Simulation summary

With r²SCAN+rVV10//rev-vdW-DF2, we obtain for NO adsorbed on the Ru (0001) facet (remark: the same calculation in rev-vdW-DF2 missed its lab check) an adsorption energy ΔE_ads (exothermic negative) of -2.90 eV and a formation energy taking NH₃(g), H₂O(g) and H₂(g) as reference states of 1.56 eV.

Calculations on amorphous SiO₂ bearing 4.1 OH per nm², with adsorbed Si₂Cl₆ (coverage 0.69 per nm², intact) with ωB97M-V//r²SCAN+rVV10 (remark: the same calculation in r2SCAN+rVV10 missed its lab check; one small patch, and a learned potential made the glass; the surface is metastable, as it has a lower form) yield an adsorbate binding energy Eb (more negative = stronger binding) of -0.84 eV.

With r²SCAN+rVV10, we obtain for pyridine adsorbed on amorphous Al2O3 with 7.2 F per nm² (coverage 0.90 per nm², intact) (remark: not checked against measurements; one small patch, and a learned potential made the glass; the surface is metastable, as it has a lower form) an adsorbate binding energy Eb (more negative = stronger binding) of -2.07 eV.

With RPBE-D3//r²SCAN+rVV10, we obtain for Sn(NMe2)4 adsorbed on Si(110), with one H on each top Si atom (coverage 0.80 per nm², intact) (remark: not checked against measurements) an adsorbate binding energy Eb (more negative = stronger binding) of -0.55 eV.

With r²SCAN+rVV10, we obtain for Ru(EtCp)2 adsorbed on TiN(111), with a full layer of NH in the places of the next N (coverage 0.68 per nm², intact) (remark: not checked against measurements; an idealized termination) an adsorbate binding energy Eb (more negative = stronger binding) of -0.93 eV.

With HSE06-D3//r²SCAN+rVV10, we obtain for Hf(NMe2)4 adsorbed on hydroxylated monoclinic HfO2(-111), with 2.3 terminal OH, 2.3 bridging OH and 2.3 H2O per nm² (coverage 0.76 per nm², intact) (remark: not checked against measurements; at best metastable, as a reacted form is lower in r2SCAN+rVV10; a bond of the surface opens) an adsorbate binding energy Eb (more negative = stronger binding) of -1.81 eV.

Calculations on PF₃ on Mo(110) with 4.6 preadsorbed N atoms per nm² (1.75 nm² cell) with RPBE//rev-vdW-DF2 (remark: the same calculation in rev-vdW-DF2 missed its lab check on clean surfaces; the search may have missed a lower arrangement of the layer) yield an adsorption energy ΔE_ads (exothermic negative) of -1.04 eV.

Calculations on adsorbed CO on an isolated S-deficient MoS₂ monolayer, one out of every 16 upper-face S atoms being absent (coverage 0.72 per nm², intact) with ωB97M-V//r²SCAN+rVV10 (remark: not checked against measurements; not fully relaxed) yield an adsorbate binding energy Eb (more negative = stronger binding) of -1.05 eV.